Formula  Symmetry  Case  Method  Remark  Result
Ga2SiSe  I-42d  (110) surface  HSE06, as a correction to r2SCAN+rVV10  about 0.5 eV less on a face of like energy  IP_HSE06 5.37 eV; depth of the HSE06 conduction band minimum below the vacuum level 3.57 eV
(10-10) BaSn3O4 surface  No. 190  -  HSE06, as a correction to r2SCAN+rVV10  -  IP_HSE06 5.07 eV; depth of the HSE06 conduction band minimum below the vacuum level 2.55 eV
RbAg3Te2  C2/m  (001) surface, atoms: as cut  HSE06, as a correction to r2SCAN+rVV10  -  IP_HSE06 2.24 eV; depth of the HSE06 conduction band minimum below the vacuum level 1.24 eV
(010) Mg2HgTe3 surface  No. 9  -  HSE06, as a correction to r2SCAN+rVV10  -  IP_HSE06 6.04 eV; EA (HSE06, most stable surface) 3.80 eV
magnesite (MgCO3)  R-3c  (10-14) surface  HSE06, as a correction to r2SCAN+rVV10  -  IP_HSE06 8.52 eV; depth of the HSE06 conduction band minimum below the vacuum level 1.34 eV
(001) RbNdTe4 surface  No. 125  atoms: as cut  HSE06, as a correction to r2SCAN+rVV10  4f levels left out  IP_HSE06 1.07 eV; depth of the HSE06 conduction band minimum below the vacuum level 0.28 eV
(0001) Mg2Ga2Te5 surface  No. 164  -  HSE06, as a correction to r2SCAN+rVV10  -  IP_HSE06 4.75 eV; EA (HSE06, most stable surface) 3.88 eV
(001) CsSmCdTe3 surface  No. 63  -  HSE06, as a correction to r2SCAN+rVV10  4f levels left out  IP_HSE06 4.62 eV; depth of the HSE06 conduction band minimum below the vacuum level 2.62 eV
Sc2TeO6  P321  (03-32) surface  HSE06, as a correction to r2SCAN+rVV10  about 0.4 eV more on a face of like energy  IP_HSE06 8.36 eV; depth of the HSE06 conduction band minimum below the vacuum level 3.38 eV
ZnInGaO4  P21/m  (010) surface  HSE06, as a correction to r2SCAN+rVV10  -  IP_HSE06 6.55 eV; depth of the HSE06 conduction band minimum below the vacuum level 3.63 eV
(10-10) Cd5Te4Se surface  No. 156  -  HSE06, as a correction to r2SCAN+rVV10  -  IP_HSE06 5.70 eV; EA (HSE06, most stable surface) 4.46 eV
Mg2GeO4 (magnesium orthogermanate)  No. 227  (100) surface plane, atoms: as cut  HSE06, as a correction to r2SCAN+rVV10  -  IP_HSE06 8.30 eV; depth of the HSE06 conduction band minimum below the vacuum level 3.02 eV